DFT results

* Zr2Ti4TaMoGe4 [I4mm]: PBEsol E<sub>form</sub> -0.59 eV per atom
* Ni<sub>2</sub>AgSn [Ama2]: WC (remark: doubtful: it includes the strain energy of another functional's geometry) E<sub>form</sub> 0.04 eV per atom
* Ba<sub>5</sub>Sr<sub>4</sub>Mg [P4/mmm]: OFR2 (remark: doubtful: it includes the strain energy of another functional's geometry) E<sub>form</sub> 0.00 eV per atom
* Sc<sub>2</sub>Hf<sub>2</sub>Co<sub>3</sub> [R-3m]: r2SCAN E<sub>form</sub> -0.20 eV per atom
* MgAs<sub>2</sub> [Cmce]: HSE06 (remark: doubtful: it includes the strain energy of another functional's geometry) E<sub>form</sub> -0.39 eV per atom
* Ca<sub>2</sub>Ni<sub>2</sub>Ga<sub>3</sub> [C2/m]: PBEsol E<sub>form</sub> -0.49 eV per atom
* MgCd<sub>4</sub>Se<sub>5</sub> [Cm]: PET-OMat-S+D3(BJ) (machine-learned potential) E<sub>form</sub> -0.68 eV per atom
* CaIr2O6 [P-31m]: MACE-MPA-0 (machine-learned potential) E<sub>form</sub> -1.43 eV per atom
* Ba<sub>3</sub>FeNb<sub>2</sub>O<sub>9</sub> [P-3m1]: PBEsol E<sub>form</sub> -2.77 eV per atom
* SbNbSe<sub>4</sub> [C2/m], sheet, 1L: r2SCAN+D3(BJ) E<sub>form</sub> -0.50 eV per atom
* PdSeO3 [P21/m]: mBEEF (remark: doubtful: it includes the strain energy of another functional's geometry) E<sub>form</sub> -0.82 eV per atom
* CsTlTeSe<sub>2</sub> [C2/m]: r2SCAN+rVV10 E<sub>form</sub> -0.63 eV per atom
* VRu<sub>2</sub>Zn [P4/mmm]: r2SCAN E<sub>form</sub> -0.30 eV per atom
* MgPb<sub>7</sub>SeS<sub>7</sub> [Cm]: r2SCAN E<sub>form</sub> -0.77 eV per atom
* Ca<sub>6</sub>SeTe<sub>5</sub> [C2/m]: SOGGA11 E<sub>form</sub> -1.77 eV per atom
* Au<sub>3</sub>Sn<sub>2</sub>Ge<sub>2</sub> [C2/m]: HSE06 (remark: doubtful: it includes the strain energy of another functional's geometry) E<sub>form</sub> 0.05 eV per atom